DFT results

When intermetallic HfPtCuIn (space group F-43m) is calculated with GGA-PBEsol, the volume per atom is 16.6 Å³ per atom.
When the lanthanum ruthenium tin silicide LaRuSnSi (space group P2_1/m) is calculated with r2SCAN meta-GGA, the volume per atom is 21.7 Å³ per atom.
We ran r2SCAN meta-GGA on In3Al2N2As3 (space group R3m) and found that its volume per atom is 20.6 Å³ per atom.
When the lithium iron aluminum oxide Li2FeAlO4 (space group Pmn2_1) is calculated with PET-OMat-S (machine-learned potential), the volume per atom is 10.8 Å³ per atom.